Calculated properties

- gaseous SnFBr, name: bromofluorotin: binary-encounter-Bethe (BEB) theory on Hartree-Fock orbitals with an ωB97M-V threshold (remark: not checked against measurements) total electron-impact ionization cross section at 12 eV 0.444 Å², total electron-impact ionization cross section at 15 eV 1.73 Å², total electron-impact ionization cross section at 20 eV 3.79 Å², total electron-impact ionization cross section at 30 eV 6.38 Å², total electron-impact ionization cross section at 50 eV 8.20 Å², total electron-impact ionization cross section at 70 eV 8.44 Å²
- gaseous Al(CF3)Cl2, name: dichloro(trifluoromethyl)aluminium: binary-encounter-Bethe (BEB) theory on Hartree-Fock orbitals with an ωB97M-V threshold (remark: not checked against measurements) total electron-impact ionization cross section at 12 eV 0.0132 Å², total electron-impact ionization cross section at 15 eV 0.610 Å², total electron-impact ionization cross section at 20 eV 2.82 Å², total electron-impact ionization cross section at 30 eV 6.70 Å², total electron-impact ionization cross section at 50 eV 10.5 Å², total electron-impact ionization cross section at 70 eV 11.7 Å²
- gaseous Al(O2CH)3, name: tris(formato)aluminium: binary-encounter-Bethe (BEB) theory on Hartree-Fock orbitals with an ωB97M-V threshold (remark: not checked against measurements) total electron-impact ionization cross section at 12 eV 0.0149 Å², total electron-impact ionization cross section at 15 eV 0.602 Å², total electron-impact ionization cross section at 20 eV 2.70 Å², total electron-impact ionization cross section at 30 eV 7.35 Å², total electron-impact ionization cross section at 50 eV 12.2 Å², total electron-impact ionization cross section at 70 eV 14.1 Å²
- gaseous BH2(OMe), name: methoxyborane: binary-encounter-Bethe (BEB) theory on Hartree-Fock orbitals with an ωB97M-V threshold (remark: not checked against measurements) total electron-impact ionization cross section at 12 eV 0.0623 Å², total electron-impact ionization cross section at 15 eV 0.506 Å², total electron-impact ionization cross section at 20 eV 1.75 Å², total electron-impact ionization cross section at 30 eV 4.00 Å², total electron-impact ionization cross section at 50 eV 6.00 Å², total electron-impact ionization cross section at 70 eV 6.55 Å²
- gaseous PdCl2, name: palladium dichloride: binary-encounter-Bethe (BEB) theory on Hartree-Fock orbitals with an ωB97M-V threshold (remark: not checked against measurements; Hartree-Fock's electronic state may differ from DFT's) total electron-impact ionization cross section at 12 eV 0.0812 Å², total electron-impact ionization cross section at 15 eV 1.29 Å², total electron-impact ionization cross section at 20 eV 3.66 Å², total electron-impact ionization cross section at 30 eV 6.96 Å², total electron-impact ionization cross section at 50 eV 9.70 Å², total electron-impact ionization cross section at 70 eV 10.3 Å²
- gaseous GeCl4(py), name: tetrachloro(pyridine)germanium: binary-encounter-Bethe (BEB) theory on Hartree-Fock orbitals with an ωB97M-V threshold (remark: not checked against measurements) total electron-impact ionization cross section at 12 eV 0.362 Å², total electron-impact ionization cross section at 15 eV 2.94 Å², total electron-impact ionization cross section at 20 eV 8.76 Å², total electron-impact ionization cross section at 30 eV 17.2 Å², total electron-impact ionization cross section at 50 eV 24.5 Å², total electron-impact ionization cross section at 70 eV 26.0 Å²
- gaseous AlH3(NH3), name: amminetrihydridoaluminium: binary-encounter-Bethe (BEB) theory on Hartree-Fock orbitals with an ωB97M-V threshold (remark: not checked against measurements) total electron-impact ionization cross section at 12 eV 0.820 Å², total electron-impact ionization cross section at 15 eV 2.11 Å², total electron-impact ionization cross section at 20 eV 3.92 Å², total electron-impact ionization cross section at 30 eV 6.26 Å², total electron-impact ionization cross section at 50 eV 7.67 Å², total electron-impact ionization cross section at 70 eV 7.70 Å²
- gaseous HCHO, name: formaldehyde: binary-encounter-Bethe (BEB) theory on Hartree-Fock orbitals with an ωB97M-V threshold (remark: not checked against measurements) total electron-impact ionization cross section at 12 eV 0.0901 Å², total electron-impact ionization cross section at 15 eV 0.341 Å², total electron-impact ionization cross section at 20 eV 0.949 Å², total electron-impact ionization cross section at 30 eV 2.16 Å², total electron-impact ionization cross section at 50 eV 3.36 Å², total electron-impact ionization cross section at 70 eV 3.75 Å²
- gaseous OCH2CF3, name: 2,2,2-trifluoroethoxyl radical: binary-encounter-Bethe (BEB) theory on Hartree-Fock orbitals with an ωB97M-V threshold (remark: not checked against measurements) total electron-impact ionization cross section at 12 eV 0.0131 Å², total electron-impact ionization cross section at 15 eV 0.123 Å², total electron-impact ionization cross section at 20 eV 0.715 Å², total electron-impact ionization cross section at 30 eV 2.90 Å², total electron-impact ionization cross section at 50 eV 5.61 Å², total electron-impact ionization cross section at 70 eV 6.82 Å²
- gaseous BH2(NH2), name: aminoborane: binary-encounter-Bethe (BEB) theory on Hartree-Fock orbitals with an ωB97M-V threshold (remark: not checked against measurements) total electron-impact ionization cross section at 12 eV 0.0550 Å², total electron-impact ionization cross section at 15 eV 0.548 Å², total electron-impact ionization cross section at 20 eV 1.63 Å², total electron-impact ionization cross section at 30 eV 3.35 Å², total electron-impact ionization cross section at 50 eV 4.76 Å², total electron-impact ionization cross section at 70 eV 5.06 Å²
- gaseous GeCl2(CO), name: carbonyldichlorogermanium: binary-encounter-Bethe (BEB) theory on Hartree-Fock orbitals with an ωB97M-V threshold (remark: not checked against measurements) total electron-impact ionization cross section at 12 eV 0.333 Å², total electron-impact ionization cross section at 15 eV 1.73 Å², total electron-impact ionization cross section at 20 eV 4.47 Å², total electron-impact ionization cross section at 30 eV 8.38 Å², total electron-impact ionization cross section at 50 eV 11.5 Å², total electron-impact ionization cross section at 70 eV 12.0 Å²
- gaseous IrOCl3, name: trichlorooxoiridium: binary-encounter-Bethe (BEB) theory on Hartree-Fock orbitals with an ωB97M-V threshold (remark: not checked against measurements; Hartree-Fock's electronic state may differ from DFT's) total electron-impact ionization cross section at 12 eV 0.359 Å², total electron-impact ionization cross section at 15 eV 1.45 Å², total electron-impact ionization cross section at 20 eV 4.51 Å², total electron-impact ionization cross section at 30 eV 9.19 Å², total electron-impact ionization cross section at 50 eV 13.3 Å², total electron-impact ionization cross section at 70 eV 14.3 Å²
- gaseous SnCl(OMe), name: chloro(methoxo)tin: binary-encounter-Bethe (BEB) theory on Hartree-Fock orbitals with an ωB97M-V threshold (remark: not checked against measurements) total electron-impact ionization cross section at 12 eV 0.371 Å², total electron-impact ionization cross section at 15 eV 1.80 Å², total electron-impact ionization cross section at 20 eV 4.41 Å², total electron-impact ionization cross section at 30 eV 7.95 Å², total electron-impact ionization cross section at 50 eV 10.7 Å², total electron-impact ionization cross section at 70 eV 11.2 Å²
- gaseous SO2Br, name: bromodioxosulfur: binary-encounter-Bethe (BEB) theory on Hartree-Fock orbitals with an ωB97M-V threshold (remark: not checked against measurements) total electron-impact ionization cross section at 12 eV 0.0644 Å², total electron-impact ionization cross section at 15 eV 0.694 Å², total electron-impact ionization cross section at 20 eV 2.30 Å², total electron-impact ionization cross section at 30 eV 5.00 Å², total electron-impact ionization cross section at 50 eV 7.49 Å², total electron-impact ionization cross section at 70 eV 8.22 Å²
- gaseous CF2BrCF2Br, name: 1,2-dibromotetrafluoroethane: binary-encounter-Bethe (BEB) theory on Hartree-Fock orbitals with an ωB97M-V threshold (remark: not checked against measurements) total electron-impact ionization cross section at 12 eV 0.0775 Å², total electron-impact ionization cross section at 15 eV 1.24 Å², total electron-impact ionization cross section at 20 eV 3.46 Å², total electron-impact ionization cross section at 30 eV 7.41 Å², total electron-impact ionization cross section at 50 eV 11.4 Å², total electron-impact ionization cross section at 70 eV 12.8 Å²
- gaseous GeOBr, name: bromooxogermanium: binary-encounter-Bethe (BEB) theory on Hartree-Fock orbitals with an ωB97M-V threshold (remark: not checked against measurements; its ionization threshold is unsure) total electron-impact ionization cross section at 12 eV 0.288 Å², total electron-impact ionization cross section at 15 eV 1.46 Å², total electron-impact ionization cross section at 20 eV 3.41 Å², total electron-impact ionization cross section at 30 eV 5.92 Å², total electron-impact ionization cross section at 50 eV 7.76 Å², total electron-impact ionization cross section at 70 eV 8.03 Å²